In the lab, PbI2 (P-3m1) shows a formation enthalpy of -175.5 kJ/mol (trigonal, 298 K). Calculations on 2H-PbI$_{2}$ with PET-MAD-S 1.6+D3(BJ) (machine-learned potential) yield an E$_{f}$ of -1.0 eV atom⁻¹. With DFT-PBE, we obtain for MnP-type ZrTe [Pnma] an E$_{f}$ of -0.9 eV atom⁻¹. Calculations on CuPt-ordered InAlP2 [R3m] with rSCAN (remark: doubtful: it includes the strain energy of another functional's geometry) yield an E$_{f}$ of -0.5 eV atom⁻¹. Calculations on a nanosheet of MoWTeSe$_{3}$ with DFT-PBEsol yield an E$_{f}$ of -0.5 eV atom⁻¹. Calculations on alpha-LiGaO2 [R-3m] with DFT-PBEsol yield an E$_{f}$ of -2.1 eV atom⁻¹. Calculations on monoclinic Sb$_{4}$SeS$_{3}$Te$_{2}$ [Pm] with r²SCAN+D4 yield an E$_{f}$ of -0.3 eV atom⁻¹. Calculations on monoclinic Y$_{2}$ScLuO$_{6}$ [Cm] with DFT-r2SCAN yield an E$_{f}$ of -3.7 eV atom⁻¹. Calculations on Ba2TaSnO6 [Fm-3m] with DFT-PBEsol yield an E$_{f}$ of -2.6 eV atom⁻¹. Calculations on rhombohedral GeTiO$_{3}$ [R$\bar{3}$] with WC (remark: doubtful: it includes the strain energy of another functional's geometry) yield an E$_{f}$ of -2.3 eV atom⁻¹. Calculations on monoclinic Ca$_{5}$Ba [C2/m] with DFT-r2SCAN yield an E$_{f}$ of 0.0 eV atom⁻¹. With DFT-PBEsol, we obtain for orthorhombic BiSrO$_{2}$I [Cmcm] an E$_{f}$ of -2.0 eV atom⁻¹. Calculations on TaNb3O10 [P1] with WC (remark: doubtful: it includes the strain energy of another functional's geometry) yield an E$_{f}$ of -2.9 eV atom⁻¹. As measured, TaC (Fm-3m) has a formation enthalpy of -34 kcal/mol, or -0.737 eV/atom (298 K). With DFT (LDA), we obtain for WC-type TaC (remark: doubtful: it includes the strain energy of another functional's geometry) an E$_{f}$ of -0.2 eV atom⁻¹. With MACE-MPA-0 (machine-learned potential), we obtain for rhombohedral GeLuScTiO$_{6}$ [R3] an E$_{f}$ of -3.0 eV atom⁻¹. With PW91, we obtain for rhombohedral AlGaNAs [R3m] (remark: doubtful: it includes the strain energy of another functional's geometry) an E$_{f}$ of -0.3 eV atom⁻¹. With SevenNet-l3i5 (machine-learned potential), we obtain for trigonal NiCo$_{2}$Fe$_{3}$ [P$\bar{3}$m1] an E$_{f}$ of -0.1 eV atom⁻¹. With optB88-vdW, we obtain for monoclinic Hf$_{3}$Sn$_{4}$GeN$_{8}$ [Pm] an E$_{f}$ of -0.7 eV atom⁻¹. With PET-MAD-S 1.6 (machine-learned potential), we obtain for a nanosheet of Sn$_{4}$Zr$_{3}$HfSe$_{16}$ an E$_{f}$ of -0.9 eV atom⁻¹. With PW91, we obtain for Ti2SiGe3 [C2] (remark: doubtful: it includes the strain energy of another functional's geometry) an E$_{f}$ of -0.4 eV atom⁻¹. Calculations on W4Al4BiSb3 [Imm2] with PET-OMat-S (machine-learned potential) yield an E$_{f}$ of 0.2 eV atom⁻¹. With PBE+D4, we obtain for BiSbS2I2 [Pmn21] (remark: doubtful: it includes the strain energy of another functional's geometry) an E$_{f}$ of -0.6 eV atom⁻¹. With r²SCAN+D3(BJ), we obtain for rhombohedral Cd$_{2}$AsPSe$_{6}$ [R3] an E$_{f}$ of -0.4 eV atom⁻¹. Calculations on triclinic B$_{4}$N$_{2}$AsP [P1] with rVV10 (remark: doubtful: it includes the strain energy of another functional's geometry) yield an E$_{f}$ of -0.2 eV atom⁻¹. With DFT-r2SCAN, we obtain for monoclinic NiIrCoRuSi$_{8}$ [P2/m] an E$_{f}$ of -0.4 eV atom⁻¹.